Computed values

With DD-RSH-CAM, we obtain for Ca on Zn's site in zinc-blende ZnSe (F-43m) a d$_{NN}$(Ca–Se) at q = 0 of 2.69 Å and a Δr(Ca) from the lattice site, q = 0 of 0.07 Å.